DFT results

When dissociative electron capture by gaseous ReO2Cl to give ReO2 + Cl⁻ is calculated with CCSD(T)//ωB97X-D3(BJ) (remark: not checked against measurements; some of this molecule's thresholds have a large triples correction), the thermochemical threshold energy at 0 K is 1.24 eV. We ran r2SCAN on r2SCAN+rVV10 geometries on a Ru atom (bonded to 4 O) of intact adsorbed RuO4 on monoclinic HfO2 (-111) surface after fluorination (18.3 × 10¹⁴ F atoms/cm²) (adsorbed at a surface density of 0.76 × 10¹⁴ per cm²) (remark: the surface is metastable, as it has a lower form; a bond of the surface opens) and found that its Bader charge of Ru (ground state) is 2.24 e.